DFT results

We ran transition-state theory on ωB97M-V//r2SCAN+rVV10 on the reaction O-HfBr3* + H2S → O-HfBr2(SH)* + HBr (co-reactant's ligand exchange; following O-H* + HfBr4 → O-HfBr3* + HBr; the grafted Hf is bonded to one O and one OH of the surface) on low-cristobalite SiO2(101) with 4.9 single silanol groups per square nanometre (1.63 nm² cell) (remark: r2SCAN+rVV10 missed its lab check on barriers; the products lie above the transition state) and found that its log10 of the rate of crossing the barrier in s⁻¹ (from the gas at 1 Torr, per free site, 100 °C) is -8.0, its log10 of the rate of crossing the barrier in s⁻¹ (from the gas at 1 Torr, per free site, 200 °C) is -6.0, its log10 of the rate of crossing the barrier in s⁻¹ (from the gas at 1 Torr, per free site, 300 °C) is -4.7, its log10 of the rate of crossing the barrier in s⁻¹ (from the gas at 1 Torr, per free site, 400 °C) is -3.7, its log10 of the rate constant of crossing the barrier in s⁻¹ (from the adsorbed state, 100 °C) is -3.5 and its log10 of the rate constant of crossing the barrier in s⁻¹ (from the adsorbed state, 200 °C) is -0.3.
We ran transition-state theory on RPBE//r2SCAN+rVV10 on the etch step F2(g) → F (on a further Si and a further Si) + F (on the site's own Si), with the surface's Si-Si parted (the first reaction of F2 near the Si-Si back bond of (*Si)2SiF2; once the site has reacted with 1 F2) on Si(100)(2×1)-F, one F atop each dimer atom (1.18 nm² cell) (remark: r2SCAN+rVV10 missed its lab check on barriers; another bond may react more easily; the saddle may be that of another motion) and found that its log10 of the rate of crossing the barrier in s⁻¹ (from the gas at 1 Torr, per free site, 25 °C) is -2.7, its log10 of the rate of crossing the barrier in s⁻¹ (from the gas at 1 Torr, per free site, 250 °C) is -0.2 and its log10 of the rate of crossing the barrier in s⁻¹ (from the gas at 1 Torr, per free site, 600 °C) is 1.3.
When the reaction SiH4(g) → SiH3* + H* (dissociative adsorption) at the two atoms of one dimer (bare Ge and bare Ge) on bare germanium (001) wafer surface, 2×1 reconstructed (2.56 nm² cell) is calculated with transition-state theory on r2SCAN+rVV10 (remark: this method missed its lab check on barriers), the log10 of the rate of crossing the barrier in s⁻¹ (from the gas at 1 Torr, per free site, 300 °C) is 1.2, the log10 of the rate of crossing the barrier in s⁻¹ (from the gas at 1 Torr, per free site, 400 °C) is 1.5, the log10 of the rate of crossing the barrier in s⁻¹ (from the gas at 1 Torr, per free site, 500 °C) is 1.7, the log10 of the rate constant of crossing the barrier in s⁻¹ (from the adsorbed state, 300 °C) is 7.6, the log10 of the rate constant of crossing the barrier in s⁻¹ (from the adsorbed state, 400 °C) is 8.2 and the log10 of the rate constant of crossing the barrier in s⁻¹ (from the adsorbed state, 500 °C) is 8.8.
We ran transition-state theory on r2SCAN+rVV10 on the etch step (*N)2(*NH)Si(OH) + HF(g) → (*N)2SiF(OH)···*NH2 (HF adding across the Si-N back bond (to *NH), with a neighbouring group of the surface as the proton's relay) on β-Si3N4(0001) with 6.0 OH and 6.0 NH per nm² (1.50 nm² cell) (remark: this method missed its lab check on barriers; the surface is metastable, as it has a lower form) and found that its log10 of the rate of crossing the barrier in s⁻¹ (from the gas at 1 Torr, per free site, 25 °C) is -7.3, its log10 of the rate of crossing the barrier in s⁻¹ (from the gas at 1 Torr, per free site, 250 °C) is -3.2, its log10 of the rate of crossing the barrier in s⁻¹ (from the gas at 1 Torr, per free site, 600 °C) is -1.0, its log10 of the rate constant of crossing the barrier in s⁻¹ (from the adsorbed state, 25 °C) is -6.5, its log10 of the rate constant of crossing the barrier in s⁻¹ (from the adsorbed state, 250 °C) is 1.6 and its log10 of the rate constant of crossing the barrier in s⁻¹ (from the adsorbed state, 600 °C) is 5.9.
When the reaction SiH2Cl2(g) → SiHCl2* + H* (dissociative adsorption; SiHCl2 goes to the Ge atom and H to the Si atom) at neighbouring atoms of two dimers in one row (bare Si and bare Ge) on bare silicon (001) wafer surface, 2×1 reconstructed (2.36 nm² cell) is calculated with transition-state theory on rev-vdW-DF2//r2SCAN+rVV10 (remark: r2SCAN+rVV10 missed its lab check on barriers; the path was followed in a higher electronic state), the log10 of the rate of crossing the barrier in s⁻¹ (from the gas at 1 Torr, per free site, 400 °C) is 1.1, the log10 of the rate of crossing the barrier in s⁻¹ (from the gas at 1 Torr, per free site, 600 °C) is 1.2, the log10 of the rate of crossing the barrier in s⁻¹ (from the gas at 1 Torr, per free site, 800 °C) is 1.3, the log10 of the rate of crossing the barrier in s⁻¹ (from the gas at 1 Torr, per free site, 1000 °C) is 1.4, the log10 of the rate constant of crossing the barrier in s⁻¹ (from the adsorbed state, 400 °C) is 9.0 and the log10 of the rate constant of crossing the barrier in s⁻¹ (from the adsorbed state, 600 °C) is 9.6.